{"compound": "zincblende ZnSe", "system": "Na at the Zn position (NaZn)", "method": "HSE06", "remark": "not checked against measurements", "most positive thermodynamically stable charge state [e]": 0.00, "minimum stable charge state [e]": -1}
{"compound": "cubic In2O3", "system": "vacancy on the In sublattice (VIn), charge -2, spin 1/2, on the In site with 6 O at a mean 2.19 Å, about C1 symmetry, nucleus: O with 3 In at 2.20 to 2.28 Å, with the most spin", "method": "DD-PBE0 on HSE06 geometries", "remark": "this charge is never the stable one", "¹⁷O Fermi contact term [MHz]": -48.4, "¹⁷O anisotropic hfi parameter (A∥ − a)/2 [MHz]": -124, "¹⁷O quadrupolar coupling constant C_Q [MHz]": -13.9, "net unpaired spin inside the atomic Voronoi polyhedron [electrons]": 0.851}
{"compound": "amorphous InGaZnO4 with a low mass density of 5.53 g cm⁻³", "system": "In atom (neighbours O at 2.00, 2.08, 2.14, 2.15 and 2.65 Å; nearest metal In at 3.11 Å; 4.82 Å from the defect) at an O vacancy (charge +1; the missing O was bonded to 2 Ga and 3 Zn; nearest metals Ga at 1.6 Å, Zn at 2.3 Å, Zn at 2.4 Å, Ga at 2.4 Å and Zn at 2.4 Å)", "method": "r²SCAN", "remark": "not checked against measurements; a learned potential made the glass; this method's Ga and In couplings were 30 to 70% too small in two measured radicals; the isotropic part lacks core polarization; this form is never the stable one in HSE06", "A_iso(¹¹⁵In) [MHz]": 68.1, "¹¹⁵In hyperfine coupling tensor principal component (smallest in magnitude) [MHz]": 67.1, "A_mid(¹¹⁵In) (hyperfine principal value of intermediate magnitude) [MHz]": 67.3, "largest-magnitude principal value of the ¹¹⁵In hyperfine tensor [MHz]": 70.0}
{"compound": "gaseous Al(O)H⁺", "system": "doublet, cation of: hydridooxoaluminium", "method": "ωB97X-D3(BJ)", "Al-O internuclear distance [Å]": 1.706, "Al-H internuclear distance [Å]": 1.543, "bond angle ∠(H–Al–O) [deg]": 180}